- LaSe₂ [C2/m, No. 12]: PBEsol static dielectric constant 20
- MgGeSe2 [P-3m1]: WC me* 0.14 m_0
- SrTa2O6 [C2/m], +1.2% shear strain between [100] and [010]: PBEsol lowest Γ-point phonon frequency excluding acoustic modes (imaginary reported as negative) 102.4 1/cm, orientationally averaged electronic relative permittivity εr,∞ 3.894, directionally averaged long-wavelength refractive index 1.973
- Mg2NbAg3 [P4/mmm], on the lattice of Mg2NbPd3: BEEF-vdW theoretical band gap 0.0 eV
- ordered Hf₀.₅Zr₀.₅SeTe [P3̄m1, No. 164]: HSE06+D3(BJ) incompressibility 39 GPa
- YLa₃O [Pm3̄m, No. 221], at 1 GPa: LDA lowest Γ-point phonon frequency excluding acoustic modes (imaginary reported as negative) 91.55 1/cm
- Cu₂NiBa [R3m, No. 160]: LAK (remark: doubtful: it includes the strain energy of another functional's geometry) ΔEf 0.0 eV atom⁻¹
- ZrTeHCl [R3m]: rVV10 lowest Γ-point phonon frequency excluding acoustic modes (imaginary reported as negative) 127.3 1/cm
- AlGaZnSe₃Te [P1, No. 1]: PET-OMAD-S (machine-learned potential) lowest Γ-point phonon frequency excluding acoustic modes (imaginary reported as negative) 68.64 1/cm
- RbKGeAs₂ [Ima2, No. 46]: r2SCAN ΔEf -0.5 eV atom⁻¹
- NiPt2Zn [P4/mmm], on the lattice of NiCu2Zn: vdW-DF-C09 density of states within about 0.2 eV of the Fermi energy 0.929 states/eV per atom, maximum site-projected spin moment 0.000 μ_B
- CsCl-type InPd, +1.6% uniaxial strain along [110]: HSE06 density of states within about 0.2 eV of the Fermi energy 0.265 states/eV per atom, mean Fermi speed 12.96 10⁵ m/s, ΔE vs. the undeformed cell 2.059 meV/atom, uniaxial stress (tension positive) 1.943 GPa